Simulation summary

4H-SiC in P63mc, Cl on C's site next to interstitial N, 4H polytype, charge -1, spin 1/2, on the hexagonal site of C, about Cs symmetry, nucleus: C with 4 Si at 1.85 to 1.89 Å, 4.27 Å from the atom with the most spin, mean of 2 alike by r2SCAN on HSE06 geometries (remark: in a test radical the isotropic part was over 25% off the all-electron value) => isotropic ¹³C hyperfine coupling a 14.4 MHz, axial ¹³C hyperfine coupling b (A∥ = a + 2b) 0.82 MHz